First-principles data

When perovskite TaKO3 (under biaxial strain of +2.4% in the (111) plane, other dimensions fixed) is calculated with GGA-PBE, the minimum optical phonon frequency ω_min at the Γ point (imaginary modes negative) is -202.5 cm^-1.